Formula  Space group  Functional  Remark  Result
ilmenite-type LiAsO3  R-3, rhombohedral  r²SCAN  -  softest optical mode frequency at q = 0 (negative if unstable) 204.6 1/cm; average ε∞ 3.339; static refractive index n(0) averaged over directions 1.827; Δn (ne − no) -0.203
hcp Zn  P6_3/mmc, hexagonal  PET-OMat-S (machine-learned potential)  doubtful: it relaxed to a cell whose proportions differ from the given one's by over 8%  softest optical mode frequency at q = 0 (negative if unstable) 64.84 1/cm